Computed values

formula & system & method & remark & Mo 3d5/2 core-level binding energy (CLBE, Fermi-level reference, aligned to one measured peak) [eV] & Mo 3d5/2 core-level shift with respect to the substrate line [eV] & initial-state Mo 3d5/2 chemical shift referenced to the substrate signal [eV] & Mo 3d5/2 final-state shift vs. the substrate line [eV] \\
\hline
bare Mo(110) & surface Mo atom (bonded to 10 Mo, and to Hf of the adsorbate; level with the adsorbate-free surface's top heavy atom) beside the adsorbed product of the step HfCl4 → HfCl3* + Cl*, coverage 0.89 per nm² & r2SCAN ΔSCF on r2SCAN+rVV10 geometries & its lab check passed, but had no case like this; the product may have lower forms & 227.49 & -0.40 & -0.40 & 0.00 \\